Simulation summary

r²SCAN run on H at an interstitial site in amorphous In-Zn oxide (In:Zn = 1:2 at. ratio), charge -1, with H bonded to Zn at 1.64 Å, In at 2.18 Å, and 2.56 Å from the nearest O (remark: a learned potential made the glass; this method's wavenumbers just missed their lab check) finished: highest H vibrational frequency in the harmonic approximation = 1404 cm^-1, QB(H) = -0.45 e
scalar-relativistic r2SCAN run on an isolated pair of neutral Tc and La atoms, lowest electronic state found, spin-unrestricted finished: net number of unpaired electrons at 0.35 Å = 0.00, net number of unpaired electrons at 0.4 Å = 0.00, net number of unpaired electrons at 0.45 Å = 0.00, net number of unpaired electrons at 0.5 Å = 0.00, net number of unpaired electrons at 0.6 Å = 6, net number of unpaired electrons at 0.8 Å = 2
HSE06 on r2SCAN geometries run on BAs in F-43m, perfect screw dislocation, Burgers vector 1/2⟨110⟩, line along ⟨110⟩, core structure: glide set, reconstructed with a double period, dipole array with cores 17 Å apart (remark: not checked against measurements) finished: E/L (core + elastic) = 1.496 eV/Å
ωB97M-V//ωB97X-D3(BJ) run on gas-phase ion-pair formation e⁻ + In(CH2tBu)Cl2 → InCl2⁻ + CH2tBu⁺ (rearranged) + e⁻ (remark: not checked against measurements) finished: reaction threshold energy from thermochemistry at 0 K = 5.75 eV
r²SCAN run on interstitial C at the asymmetric 53° grain boundary (12 -10 -2 3)/(-4 -6 10 13) in hcp Ru, site ranked 77 of 123 from the most stable by a learned potential, 0.77 solute atoms per nm² (remark: not checked against measurements) finished: binding energy relative to the solute's most stable bulk Ru site, negative when bound = -0.14 eV
r2SCAN+rVV10//rev-vdW-DF2 run on the reaction Si2H6* → SiH3SiH2* + H* on Si-terminated CoSi2(111) precovered with 5.4 SiCl per nm², 1.12 nm² cell (remark: the same calculation in rev-vdW-DF2 missed its lab check on clean surfaces' barriers; the clean surface's value is doubtful; it binds differently on the clean surface) finished: TS energy shift, covered minus clean surface, gas-referenced = 0.89 eV
r2SCAN ΔSCF run on amorphous Ga2O3, Ga atom (neighbours O at 1.87, 1.91, 1.91 and 2.00 Å; H at 1.74 Å; nearest metal Ga at 2.86 Å; 1.74 Å from the defect) at an O vacancy holding one H (charge +1; as H on metal; the missing O was bonded to 3 Ga; nearest metals Ga at 1.8 Å, Ga at 1.9 Å, Ga at 2.4 Å, Ga at 3.3 Å and Ga at 3.6 Å) (remark: not checked against measurements; a learned potential made the glass; without the cell's charged background, about 0.2 eV higher per unit of positive charge) finished: XPS chemical shift ΔEb of the Ga 2p level relative to its mean in the defect-free film = 0.34 eV
harmonic transition-state theory on rev-vdW-DF2 run on dissociation of adsorbed NCHO into adsorbed NCO and H on Cu(111) (remark: this method missed its lab check on barriers) finished: log10 of the forward rate constant in s⁻¹ at 200 °C = 4.6, log10 of the forward rate constant in s⁻¹ at 300 °C = 6.2, log10 of the forward rate constant in s⁻¹ at 400 °C = 7.4, log10 of the reverse rate constant in s⁻¹ at 300 °C, per site at unit coverages = 0.5
RPBE//r2SCAN+rVV10 run on otherwise clean Si(001)-2×1, with its top layer of Ge, reaction SiH3* → SiH2* + H* (decomposition of an adsorbed fragment; the group's H moves to a surface Ge atom that is three or more bonds from its site, and its Si atom bonds to a surface Ge atom that is two bonds from its site) at the two atoms of one dimer (Ge-SiH3 and Ge-H), 2.36 nm² cell (remark: not checked against measurements) finished: ΔEr (product at best site found) = -0.03 eV
HSE06 on r2SCAN geometries run on amorphous indium gallium zinc oxide with an atomic ratio of In:Ga:Zn = 1:3:2, O atom (bonded to 1 In and 2 Ga at 1.84 to 2.21 Å), defect-free, quenched sample 4 (remark: such values missed their lab check; a learned potential made the glass) finished: electric quadrupole coupling constant C_Q of the O-17 nucleus = 5.57 MHz
ωB97M-V//ωB97X-D3(BJ) run on gaseous SiHF2I, name: difluoroiodosilane finished: Si 3p weight in the excess-electron MO of the relaxed anion = 32 %, I 5p weight in the excess-electron MO of the relaxed anion = 27 %, Si 3s weight in the excess-electron MO of the relaxed anion = 24 %, F 2p weight in the excess-electron MO of the relaxed anion = 9 %, excess-electron orbital weight outside the occupied free-atom shells (relaxed anion) = 5 %, RMS radius of the excess-electron orbital in the relaxed anion = 2.1 Å
HSE06 on r2SCAN geometries run on low-density a-InGaZnO4 (ρ = 4.75 g/cm³), O atom (bonded to 2 In and 1 Ga; to 1 In, 1 Ga and 1 Zn without the defect; 2.96 Å from the defect) at interstitial H (charge -1; as H on metal; nearest metals Ga at 1.5 Å and In at 3.3 Å) (remark: such values missed their lab check; a learned potential made the glass; usually not the lowest form at this charge) finished: electric quadrupole coupling constant C_Q of the O-17 nucleus = 3.89 MHz